When TiOs2Ge in Fm-3m, No. 225 is calculated with rSCAN, the formation energy per atom is -0.5 eV atom⁻¹.
When Sc3AlO in Pmmm, No. 47 is calculated with HSE06 (remark: doubtful: it includes the strain energy of another functional's geometry), the formation energy per atom is -1.4 eV atom⁻¹.
We ran PET-OMAD-S (machine-learned potential) on InGaSb2 in Pmm2 and found that its formation energy per atom is 0.0 eV atom⁻¹.
When YAg2Ga2 in I4/mmm, No. 139 is calculated with HSE06, the formation energy per atom is -0.4 eV atom⁻¹.
We ran WC on LaScIn2N4 in Cmmm and found that its formation energy per atom is -0.9 eV atom⁻¹.
When YLa in P-6m2, No. 187 is calculated with LDA, the formation energy per atom is 0.0 eV atom⁻¹.
We ran r2SCAN+SOC on YScHf2Ag2 in P-1 (remark: doubtful: it includes the strain energy of another functional's geometry) and found that its formation energy per atom is -0.1 eV atom⁻¹.
We ran PET-OMAD-S (machine-learned potential) on Pt3Ag2Cu in P-3m1, No. 164 and found that its formation energy per atom is -0.1 eV atom⁻¹.
When Ta5NbRu2 in I4/mmm, No. 139 is calculated with PBEsol, the formation energy per atom is -0.3 eV atom⁻¹.
When ZnInGaSe3Te in P1, No. 1 is calculated with AM05 (remark: doubtful: it includes the strain energy of another functional's geometry), the formation energy per atom is -0.5 eV atom⁻¹.
We ran r²SCAN on BaSr3Zn4In4 in Pm, No. 6 and found that its formation energy per atom is -0.4 eV atom⁻¹.
When KMgTeI in P3m1, No. 156 is calculated with PBEsol, the formation energy per atom is -1.2 eV atom⁻¹.
When Ti3Pt3Ge2C in I-4m2, No. 119 is calculated with r²SCAN, the formation energy per atom is -0.5 eV atom⁻¹.
We ran vdW-DF3-opt1 on Ca3Ag in Pm-3m and found that its formation energy per atom is -0.1 eV atom⁻¹.
When ScRhNiIn in F-43m is calculated with mBEEF, the formation energy per atom is -0.7 eV atom⁻¹.
We ran PBEsol on Cs2SrMgBr6 in Fm-3m, No. 225 and found that its formation energy per atom is -2.0 eV atom⁻¹.
When KAg2CuO2 in I4/mmm, No. 139 is calculated with PBEsol, the formation energy per atom is -0.4 eV atom⁻¹.
We ran PBEsol on MgZrIrNi in F-43m, No. 216 and found that its formation energy per atom is -0.5 eV atom⁻¹.
We ran HSE06 on Mg2CdZnO4 in I-42m, No. 121 and found that its formation energy per atom is -2.0 eV atom⁻¹.
We ran AM05 on YZn2SbO6 in R3, No. 146 (remark: doubtful: it includes the strain energy of another functional's geometry) and found that its formation energy per atom is -1.9 eV atom⁻¹.
When HfTaW2C4 in Cmmm, No. 65 is calculated with MS0, the formation energy per atom is -0.1 eV atom⁻¹.
We ran GAM on CsNa2CuO2 in I4/mmm, No. 139 and found that its formation energy per atom is -0.9 eV atom⁻¹.
We ran LDA on CaMgO2 in P4/nmm, No. 129 (remark: doubtful: it includes the strain energy of another functional's geometry) and found that its formation energy per atom is -2.9 eV atom⁻¹.
We ran r²SCAN on LaAu4 in I4/mmm and found that its formation energy per atom is -0.6 eV atom⁻¹.